When He in an interstitial position in hexagonal TaN (P-6m2, No. 187) (at 1 bar He, assuming no compound formation) is calculated with r²SCAN (remark: not checked against measurements), the log10 of the equilibrium concentration of dissolved He in atoms per host atom at 100 °C is -77.8, the log10 of the equilibrium concentration of dissolved He in atoms per host atom at 400 °C is -46.2 and the log10 of the equilibrium concentration of dissolved He in atoms per host atom at 800 °C is -31.7.
We ran r²SCAN on one helium atom captured by a single vacancy in cubic Rh (Fm-3m, No. 225) (exposed to He at a partial pressure of 1 bar, vacancy population equilibrated, in the absence of compound formation) (remark: not checked against measurements) and found that its log10 of the equilibrium concentration of dissolved He in atoms per host atom at 100 °C is -51.7, its log10 of the equilibrium concentration of dissolved He in atoms per host atom at 400 °C is -31.3 and its log10 of the equilibrium concentration of dissolved He in atoms per host atom at 800 °C is -21.9.